Simulation summary

## rearranged form of fluorinated α-Al2O3(1-102), with terminal F and bridging F, after replacing 0.8 O per nm² by 2 F each, removal of one surface atom as AlF3(g), 1.22 nm^2 surface supercell
RPBE//r2SCAN+rVV10 results
remark: not checked against measurements; a rebuilt layer, which a real surface needn't reach; an upper bound
ΔE<sub>removal</sub> at the most favorable site found, with any ligands drawn from the surface: 2.16 eV

## F/Nb(110) with 9.8 F atoms nm⁻² adsorbed on the originally clean surface, removal of one surface atom as Nb(g), 0.92 nm^2 surface supercell
RPBE//r2SCAN+rVV10 results
remark: not checked against measurements; an upper bound
ΔE<sub>removal</sub> at the most favorable site found, with any ligands drawn from the surface: 7.54 eV

## H-terminated Ge(100)-(2×1) (one H on each dimer atom) after adsorption of 0.8 O per nm², removal of one surface atom as Ge(g), 1.28 nm^2 surface supercell
HSE06//r2SCAN+rVV10 results
remark: not checked against measurements; an upper bound
ΔE<sub>removal</sub> at the most favorable site found, with any ligands drawn from the surface: 5.15 eV

## S/Mo(211) with 16.5 S atoms nm⁻² adsorbed on the originally clean surface, removal of one surface atom as Mo(g), 0.97 nm^2 surface supercell
r2SCAN+rVV10 results
remark: not checked against measurements; a rebuilt layer, which a real surface needn't reach; an upper bound; r2SCAN+rVV10's magnetism here may be an artefact
ΔE<sub>removal</sub> at the most favorable site found, with any ligands drawn from the surface: 5.72 eV

## diamond(100)-(2×1), with one H on each dimer atom, after replacing 4.0 H per nm² by Cl, removal of one surface atom as CCl2(g), 1.01 nm^2 surface supercell
RPBE//r2SCAN+rVV10 results
remark: not checked against measurements; an upper bound
ΔE<sub>removal</sub> at the most favorable site found, with any ligands drawn from the surface: 7.80 eV

## H-capped 4H-SiC(000-1) with 12.2 H per nm² swapped for Cl (one H on every top C before exchange), removal of one surface atom as SiCl4(g), 0.98 nm^2 surface supercell
RPBE//r2SCAN+rVV10 results
remark: not checked against measurements; a rebuilt layer, which a real surface needn't reach; an upper bound; its electronic state is in doubt; on the hexagonally stacked one of this polytype's two terraces
ΔE<sub>removal</sub> at the most favorable site found, with any ligands drawn from the surface: 2.52 eV

## initially bare Si(111), with adatoms and rest atoms (2×2), after adsorbing 5.2 I per nm², removal of one surface atom as SiI(g), 1.53 nm² cell
HSE06//r2SCAN+rVV10 results
remark: not checked against measurements; a rebuilt layer, which a real surface needn't reach; an upper bound
ΔE<sub>removal</sub> at the most favorable site found, with any ligands drawn from the surface: 3.53 eV

## reconstructed F/NH-containing amorphous Si<sub>3</sub>N<sub>4</sub> with 6.9 nm⁻² of adsorbed HF, removal of one surface atom as NH3(g), 1.16 nm^2 surface supercell
r2SCAN+rVV10 results
remark: not checked against measurements; a rebuilt layer, which a real surface needn't reach; an upper bound; one patch of a glass that a learned potential made
ΔE<sub>removal</sub> at the most favorable site found, with any ligands drawn from the surface: 0.49 eV

## initially clean m-WO<sub>3</sub>(001) with an adsorbed HBr density of 3.7 × 10¹⁴ cm⁻², removal of one surface atom as WO2Br2(g), 1.08 nm^2 surface supercell
r2SCAN+rVV10 results
remark: not checked against measurements; an upper bound
ΔE<sub>removal</sub> at the most favorable site found, with any ligands drawn from the surface: 4.17 eV

## GaN(0001) with 75% of the surface Ga atoms terminated by NH<sub>2</sub> and 25% by NH<sub>3</sub>, after replacement of 5.7 NH<sub>2</sub>/nm² with Cl, removal of one surface atom as GaCl3(g), 1.05 nm^2 surface supercell
HSE06//r2SCAN+rVV10 results
remark: not checked against measurements; an upper bound; the polar slab has an unscreened field
ΔE<sub>removal</sub> at the most favorable site found, with any ligands drawn from the surface: 5.01 eV

## F-covered ZrN(100) at a coverage of 14.3 F atoms/nm², starting from the clean surface, removal of one surface atom as NF3(g), 0.84 nm^2 surface supercell
rev-vdW-DF2//r2SCAN+rVV10 results
remark: not checked against measurements; a rebuilt layer, which a real surface needn't reach; an upper bound; the slab may be too thin
ΔE<sub>removal</sub> at the most favorable site found, with any ligands drawn from the surface: 11.66 eV

## O-covered GaAs(110) at a coverage of 2.2 O atoms/nm², starting from the clean surface, removal of one surface atom as AsO(g), 1.35 nm^2 surface supercell
RPBE//r2SCAN+rVV10 results
remark: not checked against measurements; a rebuilt layer, which a real surface needn't reach; an upper bound
ΔE<sub>removal</sub> at the most favorable site found, with any ligands drawn from the surface: 3.70 eV

## anatase TiO<sub>2</sub>(001), initially without adsorbates, modified by swapping 5.5 O per square nanometre for 2 Cl apiece, removal of one surface atom as TiCl4(g), 1.28 nm^2 surface supercell
HSE06//r2SCAN+rVV10 results
remark: not checked against measurements; a rebuilt layer, which a real surface needn't reach; an upper bound; the starting surface has a lower form
ΔE<sub>removal</sub> at the most favorable site found, with any ligands drawn from the surface: -0.51 eV

## bare tetragonal SrTiO<sub>3</sub>(001), TiO<sub>2</sub>-ended, after 7.4 O per nm² were each replaced by 2 F, removal of one surface atom as SrF2(g), 1.21 nm^2 surface supercell
HSE06//r2SCAN+rVV10 results
remark: not checked against measurements; a rebuilt layer, which a real surface needn't reach; an upper bound; the slab may be too thin
ΔE<sub>removal</sub> at the most favorable site found, with any ligands drawn from the surface: 3.86 eV

## Cl/Co(0001) with 19.0 Cl atoms nm⁻² adsorbed on the originally clean surface, removal of one surface atom as Co(g), 0.63 nm^2 surface supercell
RPBE//r2SCAN+rVV10 results
remark: not checked against measurements; a lower structure may exist; a rebuilt layer, which a real surface needn't reach; an upper bound; its electronic state is in doubt; may include the layer's own relaxation
ΔE<sub>removal</sub> at the most favorable site found, with any ligands drawn from the surface: 3.90 eV

## I/W(110) with 10.6 I atoms nm⁻² adsorbed on the originally clean surface, removal of one surface atom as WI2(g), 0.85 nm^2 surface supercell
r2SCAN+rVV10 results
remark: not checked against measurements; a rebuilt layer, which a real surface needn't reach; an upper bound
ΔE<sub>removal</sub> at the most favorable site found, with any ligands drawn from the surface: 3.31 eV

## S-covered TiN(100) at a coverage of 5.6 S atoms/nm², starting from the clean surface, removal of one surface atom as Ti(g), 0.71 nm^2 surface supercell
rev-vdW-DF2//r2SCAN+rVV10 results
remark: not checked against measurements; a rebuilt layer, which a real surface needn't reach; an upper bound
ΔE<sub>removal</sub> at the most favorable site found, with any ligands drawn from the surface: 9.38 eV

## surface of amorphous InGaZnO<sub>4</sub>, initially clean, with HCl adsorbed at an areal density of 3.4 nm⁻², removal of one surface atom as GaCl3(g), 1.16 nm^2 surface supercell
RPBE//r2SCAN+rVV10 results
remark: not checked against measurements; a rebuilt layer, which a real surface needn't reach; an upper bound; one patch of a glass that a learned potential made
ΔE<sub>removal</sub> at the most favorable site found, with any ligands drawn from the surface: 3.82 eV

## initially bare Al(100), after adsorbing 6.3 I per nm², removal of one surface atom as AlI3(g), 1.27 nm² cell
RPBE//r2SCAN+rVV10 results
remark: not checked against measurements; a rebuilt layer, which a real surface needn't reach; an upper bound
ΔE<sub>removal</sub> at the most favorable site found, with any ligands drawn from the surface: 0.99 eV

## Br/Ag(111) with 6.9 Br atoms nm⁻² adsorbed on the originally clean surface, removal of one surface atom as AgBr(g), 0.86 nm^2 surface supercell
r2SCAN+rVV10 results
remark: not checked against measurements; a rebuilt layer, which a real surface needn't reach; an upper bound
ΔE<sub>removal</sub> at the most favorable site found, with any ligands drawn from the surface: 2.32 eV

## Br/Ru(10-10) with 17.4 Br atoms nm⁻² adsorbed on the originally clean surface, removal of one surface atom as RuBr3(g), 0.92 nm^2 surface supercell
rev-vdW-DF2//r2SCAN+rVV10 results
remark: not checked against measurements; a lower structure may exist; a rebuilt layer, which a real surface needn't reach; an upper bound; its electronic state is in doubt
ΔE<sub>removal</sub> at the most favorable site found, with any ligands drawn from the surface: 2.43 eV

## rearranged amorphous SiO<sub>2</sub> surface with free OH at an adsorbed HF coverage of 5.5 nm⁻², removal of one surface atom as SiF4(g), 1.45 nm^2 surface supercell
r2SCAN+rVV10 results
remark: not checked against measurements; a rebuilt layer, which a real surface needn't reach; an upper bound; one patch of a glass that a learned potential made
ΔE<sub>removal</sub> at the most favorable site found, with any ligands drawn from the surface: 1.57 eV

## nitrogen-modified NiSi(010) (initially bare, 3.5 adsorbed N/nm², Pnma indexing with b as the smallest lattice constant), removal of one surface atom as Ni(g), 1.13 nm^2 surface supercell
RPBE//r2SCAN+rVV10 results
remark: not checked against measurements; a rebuilt layer, which a real surface needn't reach; an upper bound; the starting surface has a lower form
ΔE<sub>removal</sub> at the most favorable site found, with any ligands drawn from the surface: 5.48 eV